Calculated properties

r²SCAN on r²SCAN+rVV10 geometries predicts that the 180° domain wall on the (21-30) plane in wurtzite Al0.583Sc0.417N (kinked IDB*, kink spacing 2½ cells, migrating by kink motion, single random configuration of 216 sites) (remark: not checked against measurements) has a domain wall formation energy per unit area of 194 mJ/m².
LDA on r²SCAN+rVV10 geometries gives the 180° domain wall on (11-20) in wurtzite AlN (the armchair inversion boundary, at -3% biaxial strain across the polar axis) (remark: not checked against measurements) a domain wall formation energy per unit area of 360.9 mJ/m² and an areal energy barrier for rigid domain-wall motion by one step of 407.1 mJ/m².
PBEsol on r²SCAN+rVV10 geometries gives the 180-degree domain wall lying in (010) in ferroelectric Pca21 Hf0.125Zr0.875O2 (tetragonal distortion pattern preserved across the wall, polar layers aligned, single random configuration of 216 sites) (remark: not checked against measurements; a lower form on the path isn't counted) a domain wall formation energy per unit area of 308 mJ/m² and a mean barrier for the wall to move one step, held flat (with oxygen staying in its cation tetrahedron) of 19 mJ/m².
HSE06 on r²SCAN+rVV10 geometries gives the 180-degree domain wall lying in (110) in ferroelectric Pca21 Hf0.5Zr0.5O2 (a twin that exchanges a and b, by the operation (b,-a,-c), cations ordered in planes that alternate along c) (remark: not checked against measurements; the cell's two walls differ) a domain wall formation energy per unit area of 488.7 mJ/m² and a coherent domain-wall motion barrier per step, with O kept in its cation tetrahedron of 96.5 mJ/m².
HSE06 on r²SCAN+rVV10 geometries gives the 180° domain wall on (100) in polar orthorhombic (Pca21) ZrO2 (with the tetragonal pattern reversed and the polar layers in register, strained across the polar axis by 0% along a and +1.5% along b) (remark: not checked against measurements) a domain wall formation energy per unit area of 325.5 mJ/m² and a barrier per unit wall area for the whole wall to advance one step, oxygen through the cation plane of 20.1 mJ/m².
LDA on r²SCAN+rVV10 geometries gives the 180° domain wall on the (10-10) plane in wurtzite Zn0.583Mg0.417O (zigzag IDB* wall, 1 random configuration, cell size 216 sites) (remark: not checked against measurements) a domain wall formation energy per unit area of 172 mJ/m² and an average barrier to domain-wall displacement by one step with the wall constrained to stay planar of 221 mJ/m².
r²SCAN predicts that the 180° domain wall on (010) in polar orthorhombic (Pca21) HfO2 (with the tetragonal pattern reversed and the polar layers in register, which is locally Pbca, at -1% biaxial strain across the polar axis) (remark: not checked against measurements) has a domain wall formation energy per unit area of -48.9 mJ/m², a coherent domain-wall motion barrier per step, with O kept in its cation tetrahedron of 544.6 mJ/m² and a change of P across the DW, with O remaining inside its cation tetrahedron of 110.9 μC/cm2.
HSE06 on r²SCAN+rVV10 geometries predicts that the 180° domain wall on the (31-40) plane in wurtzite CdS (IDB*, kink density 1 per 3.5 cells, wall displacement via kink migration, ε_xx = ε_yy = -3% with z along the polar axis) (remark: not checked against measurements) has a domain wall formation energy per unit area of 127.2 mJ/m² and an areal energy barrier for rigid domain-wall motion by one step of 60.7 mJ/m².
r²SCAN predicts that the 180° domain wall on the (10-10) plane in wurtzite GaP (IDB* running along the zigzag direction) (remark: not checked against measurements) has a domain wall formation energy per unit area of 247.7 mJ/m², an areal energy barrier for rigid domain-wall motion by one step of 526.1 mJ/m² and a change in polarization across the domain wall of 188.0 μC/cm2.
LDA on r²SCAN+rVV10 geometries predicts that the 180° domain wall on the (10-10) plane in wurtzite Al0.583In0.417N (zigzag IDB* wall, 1 random configuration, cell size 216 sites) (remark: not checked against measurements) has a domain wall formation energy per unit area of 258 mJ/m².
HSE06 on r²SCAN+rVV10 geometries gives the 180° domain wall on the (21-30) plane in wurtzite MgS (IDB*, kink density 1 per 2.5 cells, wall displacement via kink migration, ε_xx = ε_yy = -3% with z along the polar axis) (remark: not checked against measurements) a domain wall formation energy per unit area of 110.6 mJ/m² and an areal energy barrier for rigid domain-wall motion by one step of 92.0 mJ/m².
r²SCAN+rVV10 gives the 180° domain wall on (10-10) in wurtzite Al0.574Mg0.213Zr0.213N (the zigzag inversion boundary IDB*, one random arrangement of 216 sites) (remark: not checked against measurements) a domain wall formation energy per unit area of 178 mJ/m².